HSE06 gives the (Ba_Hf–S_O) defect complex in m-hafnia a binding energy (positive if they attract) (Fermi level at mid-gap) of 0.66 eV and a binding energy (positive if they attract) (Fermi level at the conduction band's bottom) of 0.54 eV.
HSE06 predicts that a (001) slab of triclinic PrMoO4Br (P-1) (outermost layer O, subsurface Br and Mo, from the bulk band edges) (remark: 4f levels left out) has an electron affinity of 4.92 eV.